LAK on r2SCAN geometries predicts that a Ga atom (neighbours O at 1.84, 1.88, 2.05 and 2.08 Å; H at 1.63 Å; nearest metal Zn at 2.89 Å; 1.63 Å from the defect) at an O vacancy holding two H (charge 0; as two H on metals; the missing O was bonded to 2 Ga and 2 Zn; nearest metals Zn at 1.9 Å, Ga at 2.0 Å, Ga at 2.1 Å, Zn at 2.4 Å and Zn at 3.4 Å) in amorphous In-Ga-Zn oxide (In:Ga:Zn = 1:3:2) (remark: such values missed their lab check; a learned potential made the glass) has a quadrupole coupling C_Q of ⁷¹Ga of 17.0 MHz and a field-gradient asymmetry η of 0.10.
rev-vdW-DF2 predicts that the reaction Rh(hfac)(CO)2* + O* → Rh(CF3C(O)CC(CF3)O)(CO)2* + OH* on Rh(100) (hfac: hexafluoroacetylacetonate) (remark: the barrier may be too low, as DFT didn't follow the whole path) has a C-H distance in the transition state (breaking bond) of 1.61 Å, a H-O distance in the transition state (forming bond) of 1.10 Å, a magnitude of the transition state's imaginary frequency (rigid slab) of 348 cm-1, a net Bader charge on the adsorbate in the transition state of -1.76 e and a zero-point correction to the forward barrier of -0.13 eV.
r2SCAN+rVV10 predicts that (dimethylamino)trimethylsilane adsorbed on clean Ru(10-10) (1.09 intact molecules per nm²) (remark: this method missed its lab check; at best metastable, as a reacted form is lower in r2SCAN+rVV10) has an adsorption energy (negative if bound) of -1.95 eV.
r2SCAN+rVV10 gives the etch step (*Si)2(*SiH)Si(NH2) + H2O(g) + H2O(g) → (*Si)2Si(NH2)(OH) + *SiH2 + H2O(g) (H2O breaking the Si-Si dimer bond, with a second H2O as the proton's relay) on Si(100)-(2×1) surface with one NH2 and one H per dimer (all NH2 on the same side of the dimer row) (simulation cell of 1.18 nm²) (remark: the saddle may be that of another motion) a Si-O distance at the transition state (a bond that the reaction forms) of 1.83 Å, a O-H distance at the transition state (a bond that the reaction forms) of 1.49 Å, a Si-H distance at the transition state (a bond that the reaction forms) of 2.43 Å, a O-H distance at the transition state (a bond that the reaction breaks, shorter of two) of 0.98 Å, a O-H distance at the transition state (a bond that the reaction breaks, longer of two) of 1.04 Å and a Si-Si distance at the transition state (a bond that the reaction breaks) of 3.61 Å.
r2SCAN ΔSCF on r2SCAN+rVV10 geometries predicts that a surface Ga atom (bonded to 5 O, and to O of the adsorbate; 1.8 Å below the adsorbate-free surface's top heavy atom) beside the adsorbed product of the step O-GaEt2* + N2O → O-GaEt(OEt)* + N2 (earlier: GaEt3 binds at O-H and loses Et as C2H6) on hydroxylated β-Ga2O3(010), with 5.8 terminal OH and 5.8 bridging OH per nm² (coverage 0.73 per nm²) (remark: its lab check passed, but had no case like this; the product may have lower forms) has a core-level Ga 2p3/2 binding-energy shift (relative to the substrate's own line) of -0.15 eV, an initial-state part of the Ga 2p3/2 shift (relative to the substrate's own line) of -0.33 eV and a final-state (screening) part of the Ga 2p3/2 shift (relative to the substrate's own line) of 0.18 eV.
r2SCAN+rVV10 with HSE06 band edges gives a Ru substitutional on Bi in tellurobismuthite (Bi2Te3) (remark: spin-orbit coupling matters here, and is left out; less sure for a partly filled d or f shell; a charge may not be stable; this method missed its lab check) a transition level above valence band (+1/0) of 0.13 eV, a transition level below conduction band (+1/0) of 0.71 eV, a transition level above valence band (0/-1) of 0.35 eV and a transition level below conduction band (0/-1) of 0.49 eV.
r²SCAN gives an O atom (bonded to 4 Zn at 1.95 to 2.02 Å) in a-In-Zn-O (cation ratio In:Zn = 1:3) (pristine structure from quench run 5) (remark: such values missed their lab check; a learned potential made the glass) a quadrupole coupling C_Q of ¹⁷O of -2.34 MHz and a field-gradient asymmetry η of 0.55.
r2SCAN+rVV10 predicts that an As atom (bonded to 3 H, and to Ga of the surface) of intact adsorbed AsH3 on bare GaN(10-10) (coverage 1.01 per nm²) has a shortest bond length As-H of 1.50 Å, a longest bond length As-H of 1.51 Å, a bond length As-Ga (to the surface) of 2.60 Å and a height above the adsorbate-free surface's top heavy atom of 2.2 Å.
GGA-PBEsol predicts that the band of the C-C stretch of CH2 bonded to C and Si (mixed with the rock of CH3 bonded to C; the higher in wavenumber of 2 such; one mode per cell) at the reacting site after the step O-H* + Si(nPr)Cl3 → O-Si(nPr)Cl2* + HCl on hydroxylated α-Al2O3(0001), with 15.3 bridging OH per nm² (1.4 nm² cell) (remark: not checked against measurements; the product may have lower forms; rough, from few k-points) has an infrared intensity (per cell, summed over both in-plane directions) of 28 km/mol.
rev-vdW-DF2 predicts that AlH3(N(CH3)3) adsorbed on Ir(111) precovered with 2.5 Me-amd per nm² (1.61 nm² cell, Me-amd: N,N'-dimethylacetamidinate) (remark: this method missed its lab check on clean surfaces; it may split as it lands; the clean surface's cell may differ in width) has a change in adsorption energy from the clean surface (positive if weaker) of 1.06 eV.
LAK on r2SCAN geometries predicts that F-43m ZnTe containing 2.8×10²⁰ cm⁻³ of Na_Zn defects (1.56% of Zn sites) (ordered neutral dopants, r2SCAN+rVV10 lattice parameters of the pristine host, spin-orbit coupling neglected) (remark: the same calculation in HSE06 missed its lab check) has a rise of the absorption edge of 0.162 eV, an optical effective mass of the holes of 0.572 m_e and a unscreened plasma energy of 0.818 eV.
PBEsol on HSE06 geometries gives Ga on Hf's site next to interstitial H in HfZrO4 (Pc) (polar orthorhombic phase, Hf and Zr in alternate (001) planes, charge -1, spin 1/2, about C1 symmetry, nucleus: Ga with 3 O at 1.87 to 1.99 Å and 1 H at 1.90 Å, part of the defect and with the most spin) (remark: this charge is never the stable one; the isotropic part lacks core polarization) an isotropic ⁶⁹Ga hyperfine coupling a of 4351 MHz and an axial ⁶⁹Ga hyperfine coupling b (A∥ = a + 2b) of 65.3 MHz.
HSE06 ΔSCF gives an N atom (bonded to 1 H at 1.03 Å, 2 Si at 1.84 to 2.10 Å and 1 Ga at 2.03 Å; 3.4 Å from the defect's centre; 1.3 Å into the amorphous Si3N4 from the interface at the metal face (0001) of Al0.25Ga0.75N) at a Ga dangling bond (backed by three N) (charge -1; 0.5 Å into the Al0.25Ga0.75N from the interface at the metal face (0001) of Al0.25Ga0.75N) in a stack of polar-oriented Al0.25Ga0.75N with Si3N4 overlayers (remark: atoms' shifts narrowly missed their lab check; one small model of the interface; the defect has rebonded away from its first site) a core-level N 1s binding-energy shift (relative to the same atom without the defect) of -1.14 eV.
optB86b-vdW gives a bilayer of H-WSeTe (Se-W-Te from the bottom) sliding from AbA BaB to AbA CbC stacking (registry given bottom first, anions in caps) (remark: not checked against measurements) a lattice constant (fixed at the lone layer's) of 3.410 Å, a change in the electrostatic potential step (vacuum above minus below) of -47.4 mV and a switchable 2D polarization (half the magnitude of the change in the vertical dipole per area) of 0.210 pC/m.
RPBE at r2SCAN's lattice predicts that P on Ge's site next to interstitial O in zinc-blende SiGe (F-43m) (an ordered alloy, charge -1, C2v symmetry, local vibrational mode: the highest of 8, an asymmetric Si-O-Si stretch) has a harmonic wavenumber (64-site cell, one k-point) of 666 cm-1.
r2SCAN on r2SCAN+rVV10 geometries predicts that a Cl atom (bonded to Si, and to Cu of the surface) of intact adsorbed SiMe3Cl on clean Cu2O(111) surface (surface coverage 0.81 nm⁻²) (remark: another termination may be more stable; the surface is metastable, as it has a lower form; includes a rearrangement of the slab; at best metastable, as a reacted form is lower) has a Bader charge of Cl (ground state) of -0.72 e, a Bader charge of Cl (with the core hole, counting its charge) of -0.07 e and an adsorbate's gain of Bader electrons with the core hole (which overstates the charge transfer) of 0.22.
ωB97X-D3(BJ) gives the gas-phase TS for protolytic formation of Mo(NH2NH)I3 from MoI4 and N2H4 with release of HI (on the triplet surface) a Mo-I distance (breaking bond) of 4.50 Å, a Mo-I Mayer bond order (breaking bond) of 0.04, a H-N distance (breaking bond) of 1.38 Å, a H-N Mayer bond order (breaking bond) of 0.28, a Mo-N distance (forming bond) of 2.00 Å and a Mo-N Mayer bond order (forming bond) of 1.28.
LC-ωPBE-D3(BJ)/SMD//B3LYP-D4 gives the aqueous cleavage of the Ge-O bond of Ge(OH)3-OSiH3 (a cluster model of SiGe's oxide) by water (no further explicit waters, etchant at 1 mol/L, direct path with no adduct) (remark: this method missed its lab check; the change with temperature is unreliable) a log10 of the Eyring rate per bond in s⁻¹ (80 °C, in pure water) of -4.3 and a log10 of the Eyring rate per bond in s⁻¹ (160 °C, in pure water) of -2.1.
harmonic transition-state theory on rev-vdW-DF2 predicts that the reaction Hf(CH3O)(MeCp)(CH3)* → Hf(CH3O)(MeCp)* + CH3* on Hf/N-terminated HfN(100) (remark: this method missed its lab check on barriers; the saddle has no imaginary mode on a rigid slab) has a log10 of the forward rate constant in s⁻¹ (200 °C) of 5.4, a log10 of the forward rate constant in s⁻¹ (300 °C) of 6.6, a log10 of the forward rate constant in s⁻¹ (400 °C) of 7.5 and a log10 of the backward rate constant in s⁻¹ (300 °C, per site at unit coverages) of 7.4.
rev-vdW-DF2 predicts that an ordered monolayer of the carboxylic acid C12H25NO2 (R-COOH → RCOO* + ½ H2, R = 11-aminoundecyl) on pristine Cu(100) (surface density 5.26 molecules per nm², 2 in each cell) (remark: not checked against measurements) has a reaction energy per molecule (from the uncoated surface and the gas, negative if favourable) of -1.91 eV, a reaction energy per area (from the uncoated surface and the gas, negative if favourable) of -10.0 eV/nm² and a work function of the uncoated surface of 4.82 eV.
ωB97M-V//ωB97X-D3(BJ) predicts that the gas-phase ligand-exchange reaction RhCl(PF3)2 + SiH2I2 → RhI(PF3)2 + SiH2ClI has a Eckart tunneling factor at the highest transition state (100 °C) of 1, a Eckart tunneling factor at the highest transition state (200 °C) of 1, a Eckart tunneling factor at the highest transition state (300 °C) of 1 and a Eckart tunneling factor at the highest transition state (400 °C) of 1.
LC-ωPBE-D3(BJ)/SMD//B3LYP-D4 predicts that Si–N bond cleavage in the silicon nitride cluster model Si(NHSiH3)(NH2)2-NH2 by HF with H3PO4 in aqueous solution (3 extra explicit H2O, [preassociated etchant] = 1 M, associative mechanism) (remark: this method missed its lab check; the change with temperature is unreliable; ωB97M-V's Si-N barriers are far below those from measured etch rates) has a log10 of the Eyring rate per bond in s⁻¹ (80 °C, 1 mol/L of preassociated etchant) of 0.3 and a log10 of the Eyring rate per bond in s⁻¹ (160 °C, 1 mol/L of preassociated etchant) of 2.8.
HSE gives F on O's site next to O on N's site in Si2N2O (Cmc21) (charge +1, spin 1/2, about C1 symmetry, nucleus: O with 2 Si at 1.60 to 1.64 Å, 3.51 Å from the atom with the most spin) (remark: this charge is never the stable one) an isotropic ¹⁷O hyperfine coupling a of -2.78 MHz, an axial ¹⁷O hyperfine coupling b (A∥ = a + 2b) of -1.63 MHz, a quadrupole coupling eQVzz/h of ¹⁷O of -5.63 MHz, a field-gradient asymmetry η of 0.10, a net spin on the atom (in its Voronoi cell) of 0.019 electrons and a net p spin on the atom (in its PAW sphere) of 0.006 electrons.
HSE predicts that Y on Hf's site in a stack of amorphous HfO2 between TiN(001) electrodes with 5.2 more O per nm² (2.8 Å from the electrode's outer plane at interface 1, at a site bonded to 1 N + 7 O, 8.6×10¹³ per cm²) (remark: one site in one model) has a number of Bader electrons that the electrode gains from the defect of -0.34 and a Bader charge of the Y atom of 2.27 e.